the dissociation of adsorbed N2H4 into adsorbed NH2NH and H on Cl-precovered Mo(110) (8.9 Cl atoms per nm²) (1.12 nm² cell) was studied in rev-vdW-DF2 (remark: this method missed its lab check on clean surfaces' barriers; the barrier may be too high, as the path starts above the reactants' lowest state; the layer rearranges into a higher form than its reference, and a lower one may exist), where its transition-state energy relative to the gas-phase reactant equals 0.55 eV and its difference in gas-referenced transition-state energy between the covered and clean surfaces (covered − clean) equals 1.70 eV.